formula, symmetry, case, method, remark, result
Al2BN3, -, "sheet, +1% biaxial strain in its plane", HSE06@PBE, -, ionisation energy 6.19 eV
TaSiC2, "P3m1, #156", -, DFT (LDA), doubtful: it includes the strain energy of another functional's geometry, heat of formation 0.02 eV per atom